Simulation summary

monoclinic (P21/c) ZrO2 with Sn on 3.12% of the cation sites and uncompensated vacancies on 3.12% of the O sites (stress-free, one quasi-random Zr31SnO62 cell) was studied in HSE (remark: not checked against measurements), where its mean static permittivity (at fixed strain) equals 19.7, its mean optical permittivity equals 4.73, its lowest principal static permittivity (at fixed strain) equals 16.8, its middle principal static permittivity (at fixed strain) equals 20.5 and its highest principal static permittivity (at fixed strain) equals 21.7.

Within r²SCAN-D4/SMD//B3LYP-D4 with no outer waters, the aqueous conversion of [Ni(CH3O3S)(H2O)5]⁺ (octahedral, triplet, ligand bound by 1 sulfuryl O) to [Ni(CH3O3S)(H2O)4]⁺ (octahedral, triplet, ligand bound by 2 sulfuryl O) (balanced by liquid water; ligand, in any protonation state: methanesulfonate) (remark: not checked against measurements) is found to have a standard Gibbs energy change at 25 °C of 23.1 kJ/mol.